Computed values

crystal & system & functional & remark & shortest adsorbate–surface Cl–Cu distance [Å] & shortest adsorbate–surface B–Cu distance [Å] & largest change in B–Cl bond distance upon adsorption [Å] \\
\hline
BCl$_{2}$(ads) on clean Cu(111) & coverage 1.14 per nm², intact & r2SCAN+rVV10 & a lower site may have been missed & 2.72 & 2.09 & 0.087 \\